Simulation summary

At the MACE-MPA-0 (machine-learned potential) level, Al₂InGaTe₂Se₂ (space group C2, monoclinic) (remark: doubtful: the cell and its end members may not have kept one structure) shows an enthalpy of mixing ΔH_mix from the C2 end members In₃GaTe₂Se₂ and Al₃GaTe₂Se₂ of -61.09 meV atom⁻¹.
At the MACE-MPA-0 (machine-learned potential) level, AlIn2GaTe2Se2 (space group C2) (remark: doubtful: the cell and its end members may not have kept one structure) shows an enthalpy of mixing ΔH_mix from the C2 end members In₃GaTe₂Se₂ and Al₃GaTe₂Se₂ of 48.91 meV atom⁻¹.